{"formula": "Ca₂Cu₂Sn", "sg": "No. 65", "xc": "DFT (r2SCAN)", "remark": "doubtful: it relaxed to a cell whose proportions differ from the given one's by over 8%", "electronic density of states near the Fermi level (within about 0.2 eV) [states/eV per atom]": 0.398}
{"formula": "Sc₃Sb₂Se", "sg": "No. 71", "case": "-1.2% [100] uniaxial strain", "xc": "vdW-DF-cx", "electronic density of states near the Fermi level (within about 0.2 eV) [states/eV per atom]": 0.389}
{"formula": "CaPdSn", "sg": "No. 129", "xc": "HISS", "electronic density of states near the Fermi level (within about 0.2 eV) [states/eV per atom]": 0.484}
{"formula": "Ir2NiAg2", "sg": "R-3m", "xc": "DFT-LDA", "electronic density of states near the Fermi level (within about 0.2 eV) [states/eV per atom]": 0.939, "degree of spin polarisation around EF [%]": -7.48, "maximum atom-resolved spin moment [Bohr magnetons]": 0.132}
{"formula": "Ba₂AuTlO₄", "sg": "No. 123", "case": "lattice parameters set to Ba₂AuInO₄ values", "xc": "DFT (PBEsol)", "electronic density of states near the Fermi level (within about 0.2 eV) [states/eV per atom]": 0.036}
{"formula": "In₂Ga₃As₄Bi", "sg": "No. 119", "xc": "optB88-vdW", "electronic density of states near the Fermi level (within about 0.2 eV) [states/eV per atom]": 0.098}
{"formula": "TaIrCu₄", "sg": "No. 216", "xc": "BLYP", "electronic density of states near the Fermi level (within about 0.2 eV) [states/eV per atom]": 0.249}
{"formula": "Co₃CuAl₂", "sg": "No. 99", "case": "-1.5% isotropic strain within the (001) plane", "xc": "DFT-LDA", "electronic density of states near the Fermi level (within about 0.2 eV) [states/eV per atom]": 0.758, "degree of spin polarisation around EF [%]": -35.52, "maximum atom-resolved spin moment [Bohr magnetons]": 1.227}
{"formula": "V₂Al₃", "sg": "No. 12", "xc": "MN15-L", "electronic density of states near the Fermi level (within about 0.2 eV) [states/eV per atom]": 0.322}
{"formula": "CsCl-type PdCu", "xc": "HISS", "electronic density of states near the Fermi level (within about 0.2 eV) [states/eV per atom]": 0.177, "⟨vF⟩ [10⁵ m/s]": 11.11}
{"formula": "HfNi₂Si₂", "sg": "No. 139", "case": "under 20 GPa", "xc": "HSEsol", "electronic density of states near the Fermi level (within about 0.2 eV) [states/eV per atom]": 0.329}
{"formula": "Zr₄InO₂Se", "sg": "No. 187", "xc": "vdW-DF3-opt1", "electronic density of states near the Fermi level (within about 0.2 eV) [states/eV per atom]": 0.624}
{"formula": "LuO₂", "sg": "No. 2", "xc": "optB88-vdW", "electronic density of states near the Fermi level (within about 0.2 eV) [states/eV per atom]": 0.467}
{"formula": "LuCuGe", "sg": "No. 186", "xc": "DFT (PBEsol)", "electronic density of states near the Fermi level (within about 0.2 eV) [states/eV per atom]": 0.148, "shear modulus (VRH average) [GPa]": 70.94, "Hill Young's modulus EH [GPa]": 174.4, "elastic stiffness c11 [GPa]": 213.6, "elastic stiffness c12 [GPa]": 78.60, "elastic stiffness c13 [GPa]": 63.10}
{"formula": "dihafnium nitride", "sg": "No. 164", "xc": "DFT (r2SCAN)", "electronic density of states near the Fermi level (within about 0.2 eV) [states/eV per atom]": 0.671, "⟨vF⟩ [10⁵ m/s]": 3.483}
{"formula": "TiPdNiSn", "sg": "No. 216", "xc": "OFR2", "electronic density of states near the Fermi level (within about 0.2 eV) [states/eV per atom]": 0.634, "⟨vF⟩ [10⁵ m/s]": 3.399}
{"formula": "Ta3Ru4Al", "sg": "Cmmm", "xc": "hybrid DFT (HSE06)", "remark": "doubtful: the k-mesh, or the interpolation on it, may be too coarse", "electronic density of states near the Fermi level (within about 0.2 eV) [states/eV per atom]": 0.558}
{"formula": "SrCu2Zn", "sg": "R-3m", "xc": "DFT (r2SCAN)", "electronic density of states near the Fermi level (within about 0.2 eV) [states/eV per atom]": 0.424, "⟨vF⟩ [10⁵ m/s]": 7.429, "ħω_p (directional average) [eV]": 6.156, "ab-plane unscreened plasma frequency [eV]": 7.106, "c-axis Drude plasma frequency [eV]": 3.563, "directionally averaged resistivity–mean free path product [10⁻¹⁶ Ω m²]": 11.43}
{"formula": "HfCoP", "sg": "No. 189", "case": "lattice parameters set to NbCoP values", "xc": "DFT-LDA", "electronic density of states near the Fermi level (within about 0.2 eV) [states/eV per atom]": 0.578}
{"formula": "Ti₂In", "sg": "No. 194", "xc": "DFT (PBEsol)", "electronic density of states near the Fermi level (within about 0.2 eV) [states/eV per atom]": 1.340, "shear modulus (VRH average) [GPa]": 53.56, "Hill Young's modulus EH [GPa]": 139.3, "elastic stiffness c11 [GPa]": 196.6, "elastic stiffness c12 [GPa]": 113.6, "elastic stiffness c13 [GPa]": 48.85}
{"formula": "TaTiC₂", "sg": "No. 123", "xc": "DFT-LDA", "electronic density of states near the Fermi level (within about 0.2 eV) [states/eV per atom]": 0.291, "⟨vF⟩ [10⁵ m/s]": 6.893}
{"formula": "RhAl", "sg": "P4mm", "xc": "r2SCAN+rVV10", "electronic density of states near the Fermi level (within about 0.2 eV) [states/eV per atom]": 0.510}
{"formula": "B₂Al₃N₃P₂", "sg": "No. 160", "xc": "optPBE-vdW", "electronic density of states near the Fermi level (within about 0.2 eV) [states/eV per atom]": 0.111}
{"formula": "MoRh2Zn", "sg": "P4/mmm", "xc": "rMS-RPBEl", "electronic density of states near the Fermi level (within about 0.2 eV) [states/eV per atom]": 0.565, "⟨vF⟩ [10⁵ m/s]": 5.650}